DFT results

trigonal Ge2 Sc2 Te5 (#164), neutral Te-site vacancy (V_Te) (next to 3 Ge and 3 Sc), supercell size: 36 atoms | rVV10 | mean radial shift ⟨Δr⟩ of the defect's first neighbours (negative if inward) -0.191 Å | maximum change in position of a host atom 0.607 Å
tetragonal bismuth oxyselenide (#139), neutral Bi-site vacancy (V_Bi), supercell size: 25 atoms | DFT (PBEsol) | mean radial shift ⟨Δr⟩ of the defect's first neighbours (negative if inward) 0.152 Å | maximum change in position of a host atom 0.153 Å
orthorhombic B2 Nb1 Sc1 (#26), neutral Sc-on-Nb antisite (Sc_Nb), supercell size: 32 atoms | DFT (PBE) | mean radial shift ⟨Δr⟩ of the defect's first neighbours (negative if inward) 0.025 Å | maximum change in position of a host atom 0.047 Å
tetragonal C1 Hf1 N1 Nb1 (#123), neutral Hf-site vacancy (V_Hf), +1.5% biaxial epitaxial strain on (001) (ordered-phase indexing), 32-atom simulation cell | DFT (PBEsol) | mean radial shift ⟨Δr⟩ of the defect's first neighbours (negative if inward) 0.030 Å | maximum change in position of a host atom 0.076 Å
cubic perovskite rubidium magnesium trifluoride (#221), neutral Mg-site vacancy (V_Mg), supercell size: 35 atoms | DFT (PBE) | mean radial shift ⟨Δr⟩ of the defect's first neighbours (negative if inward) 0.257 Å | maximum change in position of a host atom 0.258 Å
akimotoite (magnesium metasilicate), neutral Si-on-Mg antisite (Si_Mg), supercell size: 40 atoms | DFT-LDA | mean radial shift ⟨Δr⟩ of the defect's first neighbours (negative if inward) 0.088 Å | maximum change in position of a host atom 0.193 Å
millerite (nickel sulphide) (#160), neutral S-site vacancy (V_S), supercell size: 30 atoms | DFT (PBEsol) | mean radial shift ⟨Δr⟩ of the defect's first neighbours (negative if inward) 0.081 Å | maximum change in position of a host atom 0.137 Å
hexagonal indium(II) telluride (#187), neutral Te-site vacancy (V_Te) (site 2 of 2), supercell size: 32 atoms | PBE+D3(BJ) | mean radial shift ⟨Δr⟩ of the defect's first neighbours (negative if inward) -0.353 Å | maximum change in position of a host atom 0.360 Å
cubic P4 Tl1 Y3 (#221), neutral Y-site vacancy (V_Y), supercell size: 32 atoms | DFT (PBEsol) (remark: doubtful: a label or description may not fit the structure that was computed) | mean radial shift ⟨Δr⟩ of the defect's first neighbours (negative if inward) -0.612 Å
orthorhombic Ga1 In1 S2 (#31), neutral In-site vacancy (V_In), supercell size: 32 atoms | DFT (PBEsol) | mean radial shift ⟨Δr⟩ of the defect's first neighbours (negative if inward) 0.028 Å | maximum change in position of a host atom 0.614 Å
rhombohedral Al1 In1 O6 Sc2 (#146), neutral In-site vacancy (V_In), supercell size: 40 atoms | r2SCAN meta-GGA | mean radial shift ⟨Δr⟩ of the defect's first neighbours (negative if inward) 0.170 Å | maximum change in position of a host atom 0.368 Å
rhombohedral Cd1 Ga1 In1 O4 (#160), neutral In-site vacancy (V_In), supercell size: 28 atoms | DFT (PBEsol) | mean radial shift ⟨Δr⟩ of the defect's first neighbours (negative if inward) 0.223 Å | maximum change in position of a host atom 0.323 Å
trigonal lead metaantimonate (#162), neutral Pb-on-Sb antisite (Pb_Sb), supercell size: 27 atoms | DFT (PBE) | mean radial shift ⟨Δr⟩ of the defect's first neighbours (negative if inward) 0.162 Å | maximum change in position of a host atom 0.166 Å
monoclinic Al2 As1 Ga1 Sb2 (#6), neutral As-site vacancy (V_As) (next to 2 Al and 2 Ga), supercell size: 24 atoms | DFT (PBE) | mean radial shift ⟨Δr⟩ of the defect's first neighbours (negative if inward) -0.216 Å | maximum change in position of a host atom 0.663 Å
tetragonal Ag1 Cu1 In2 S4 (#82), neutral Ag-on-Cu antisite (Ag_Cu), supercell size: 32 atoms | DFT (PBE) | mean radial shift ⟨Δr⟩ of the defect's first neighbours (negative if inward) 0.188 Å | maximum change in position of a host atom 0.195 Å
orthorhombic Al1 Ga3 N4 (#38), neutral Al-site vacancy (V_Al), supercell size: 32 atoms | DFT (PBEsol) | mean radial shift ⟨Δr⟩ of the defect's first neighbours (negative if inward) 0.262 Å | maximum change in position of a host atom 0.265 Å